amorphous oxide with a metal composition of In:Ga:Zn = 1:3:2, O atom (neighbours Ga at 1.92 Å (which has 4 O), Ga at 1.99 Å (4 O), Ga at 2.07 Å (5 O), Zn at 2.16 Å (4 O)), melt-quench model no. 5, without defects, 1 eV smearing, energy calibration from the experimental ZnO peak position; r2SCAN with a full core hole (remark: not checked against measurements; a learned potential made the glass); X-ray absorption cross-section σ at O K-edge peak 1 of 3 1.45 Mb; peak absorption cross section at the oxygen K edge (2nd peak out of 3) 1.12 Mb; O K-edge absorption cross section at the 3rd of 3 peaks 0.32 Mb
solid Co(C7H10N2)2(C8H5F3NO)2 (C7H10N2 has SMILES CN(C)c1ccncc1, C8H5F3NO has SMILES [O-]C(=Cc1ccccn1)C(F)(F)F), crystalline molecular solid, P-1 symmetry, primitive-cell Z = 1; r2SCAN+rVV10//rev-vdW-DF2 (remark: the same calculation in rev-vdW-DF2 missed its lab check on differences between like compounds; a free molecule has an imaginary mode); Δ_subH at 298 K 241.8 kJ mol⁻¹
cubic silicon (Si) in Fd-3m, oxygen on the silicon site at the undissociated screw dislocation, Burgers vector 1/2⟨110⟩, line along ⟨110⟩, core structure: glide set, reconstructed with a double period, one defect per 15.4 Å of line; HSE06 on r2SCAN geometries (remark: the same calculation in r2SCAN missed its lab check); segregation energy to the dislocation for charge state 0, sign chosen so that positive means attraction 2.52 eV
h-boron nitride, beryllium–silicon defect pair (Be_B–Si_B), at the measured lattice, charge +1, spin 1/2, about C1 symmetry, nucleus: B with 3 N at 1.43 to 1.45 Å, 1.45 Å from the atom with the most spin; r2SCAN on HSE06 geometries (remark: in a test radical the isotropic part was over 25% off the all-electron value); isotropic ¹¹B hyperfine coupling constant -17.6 MHz; A_dip(¹¹B) (A∥ = A_iso + 2A_dip) 2.35 MHz